Computed values

Compound, Space group, System, Method, Remark, Isotropic ⁸⁹Y hyperfine coupling a [MHz], Axial ⁸⁹Y hyperfine coupling b (A∥ = a + 2b) [MHz]
AlN, -, "defect pair of Al-site Y and the N self-interstitial, charge +2, spin 1/2, about C1 symmetry, nucleus: Y with 6 N at 2.11 to 3.10 Å, part of the defect, 2.35 Å from the atom with the most spin", PBEsol on HSE06 geometries, the isotropic part lacks core polarization, 3.01, -0.77
ZrSiO4, I41/amd, "Y on Zr's site, charge +1, spin 1, about C1 symmetry, nucleus: Y with 8 O at 2.20 to 2.61 Å, part of the defect, 2.61 Å from the atom with the most spin", DD-PBE0 on HSE06 geometries, the isotropic part lacks core polarization, 1.32, 0.48